{"compound": "perchlorate of potash", "space_group": "Pnma", "method": "r²SCAN", "hydrostatic pressure coefficient of the energy gap [meV/GPa]": 142, "theoretical band-gap deformation potential dE_g/d ln V [eV]": -3.07, "theoretical logarithmic volume derivative of the minimum direct bandgap [eV]": -3.01, "inverse volume compressibility [GPa]": 21.6, "measured": "bulk modulus = 19.3 GPa"}
{"compound": "Nb₆FeRu", "space_group": "I4/mmm", "method": "r²SCAN", "NN Nb–Fe separation [Å]": 2.76, "NN Nb–Ru separation [Å]": 2.76, "minimum Nb–Nb interatomic distance [Å]": 2.81}
{"compound": "PrYCl₃", "space_group": "C2/m", "method": "r2SCAN+rVV10", "remark": "4f levels left out", "E above hull [meV/atom]": 4, "calculated density [g/cm3]": 4.08}
{"compound": "SrNi₄Sn₆", "space_group": "I4̄2m", "method": "r²SCAN", "zz component of the Sr electric-field-gradient tensor in its principal axis system [×10²¹ V/m²]": 5.40, "strontium electric field gradient (EFG) asymmetry parameter": 0.00, "magnitude of the Sr quadrupole coupling constant [MHz]": 39.8, "highest nuclear quadrupole resonance frequency of strontium [MHz]": 6.63, "zz component of the Ni electric-field-gradient tensor in its principal axis system [×10²¹ V/m²]": -1.77, "nickel electric field gradient (EFG) asymmetry parameter": 0.36}
{"compound": "C₂₄H₄₀CoN₂Si₂", "space_group": "P1̄", "method": "r2SCAN+rVV10", "hole effective mass at 12° from [101] [m_e]": 19}
{"compound": "Fe₁₂N₅", "space_group": "P3̄1m", "method": "r²SCAN", "D(EF) [per eV per atom]": 0.60}
{"compound": "MgFeAlCr3O8", "space_group": "P1", "method": "HSE", "theoretical band gap [eV]": 3.2}
{"compound": "HfTi₂Ni₃PdAs₄", "space_group": "Pm", "method": "r²SCAN", "ρλ along the worst axis [×10⁻¹⁶ Ω m²]": 216}